{"compound": "zincblende CdS", "system": "applied [110]–[001] shear of +4.5%", "method": "r²SCAN", "energy relative to the unstrained cell [meV/atom]": 4.173, "shear stress [GPa]": 1.162}
{"compound": "GaAlNP", "space_group": "R3m", "system": "+0.5% equibiaxial strain in (0001)", "method": "r²SCAN", "energy relative to the unstrained cell [meV/atom]": 0.537, "mean in-plane stress, positive in tension [GPa]": 1.158}
{"compound": "gallium nitride GaN", "system": "-2% equibiaxial strain in (10-10)", "method": "Tersoff (force field)", "energy relative to the unstrained cell [meV/atom]": 10.72, "mean in-plane stress, positive in tension [GPa]": -7.683}
{"compound": "Mg2ZnCdSe4", "space_group": "Cm", "system": "+1% biaxial strain in the (010) plane", "method": "PET-OMAD-S+D3(BJ) (machine-learned potential)", "energy relative to the unstrained cell [meV/atom]": 1.310, "mean in-plane stress, positive in tension [GPa]": 0.834}
{"compound": "orthorhombic LaScO3", "space_group": "Pnma", "system": "(001) plane strained biaxially by +1.6%, remaining dimensions unchanged", "method": "r²SCAN", "energy relative to the unstrained cell [meV/atom]": 7.557, "mean in-plane stress, positive in tension [GPa]": 5.481}
{"compound": "Al2BPAs2", "space_group": "P3m1", "system": "(0001) plane strained biaxially by +1%, remaining dimensions unchanged", "method": "LDA", "energy relative to the unstrained cell [meV/atom]": 2.220, "mean in-plane stress, positive in tension [GPa]": 1.891}
{"compound": "Cu2ZnSiS4", "space_group": "Pc", "system": "-1.2% biaxial strain in the (100) plane", "method": "r²SCAN", "energy relative to the unstrained cell [meV/atom]": 2.278, "mean in-plane stress, positive in tension [GPa]": -1.716}
{"compound": "fergusonite LuNbO4", "space_group": "C2/c", "system": "-1% equibiaxial strain in (001)", "method": "r²SCAN", "energy relative to the unstrained cell [meV/atom]": 1.730, "mean in-plane stress, positive in tension [GPa]": -2.350}
{"compound": "ordered GeS0.5Te0.5", "space_group": "Cm", "system": "+1.5% equibiaxial strain in (100)", "method": "SevenNet-l3i5 (machine-learned potential)", "remark": "doubtful: it relaxed to a cell whose proportions differ from the given one's by over 8%", "energy relative to the unstrained cell [meV/atom]": 2.254, "mean in-plane stress, positive in tension [GPa]": 0.970}
{"compound": "ordered Sn0.125Ge0.25Si0.625", "space_group": "P-42m", "system": "uniaxial [001] strain of +1%", "method": "PBEsol", "energy relative to the unstrained cell [meV/atom]": 0.671, "uniaxial stress, positive in tension [GPa]": 1.010}
{"compound": "tin germanide SnGe5", "space_group": "Imm2", "system": "+4.5% equibiaxial strain in (010)", "method": "HSEsol", "energy relative to the unstrained cell [meV/atom]": 45.11, "mean in-plane stress, positive in tension [GPa]": 6.161}
{"compound": "ordered Hf0.2Zr0.8S0.6Se1.4", "space_group": "P3m1", "system": "uniaxial [11-20] strain of +2%", "method": "r²SCAN+rVV10", "energy relative to the unstrained cell [meV/atom]": 3.535, "uniaxial stress, positive in tension [GPa]": 2.261}